## tetragonal LaLuSc₂O₆ [No. 123]
PBE results
density: 6.316 g/cm³
mean distance to the nearest neighbour: 2.182 Å
lattice constant a: 5.709 Å
lattice constant c: 4.032 Å
mean distance from the Sc site to its 6 nearest neighbours: 2.018 Å

## tetragonal BaSr₂Hf₃O₉ [No. 123]
r2SCAN results
density: 7.824 g/cm³
mean distance to the nearest neighbour: 2.225 Å
lattice constant a: 4.125 Å
lattice constant c: 12.38 Å
mean distance from the Hf site to its 6 nearest neighbours: 2.063 Å